Al4GaB7N12 [P3m1]
functional: HSE03
calculated band gap: 3.8 eV